Calculated properties

Hf0.5Zr0.5O2:(Y,Ta) in the polar Pca2₁ phase, on 3.12% and 3.12% of cation sites respectively, relaxed lattice parameters and positions (zero stress), one Hf15Zr15YTaO64 SQS, no configurational averaging
functional: DFT-PBEsol
remark: not checked against measurements
Hill bulk modulus: 211 GPa
Hill shear modulus: 107 GPa

polar orthorhombic (Pca21) Hf0.5Zr0.5O2 with Sc on 12.5% of the cation sites and Nb on 12.5% of the cation sites, stress-free, one quasi-random Hf12Zr12Sc4Nb4O64 cell
functional: DFT (r2SCAN)
remark: not checked against measurements
Hill bulk modulus: 191 GPa
Hill shear modulus: 106 GPa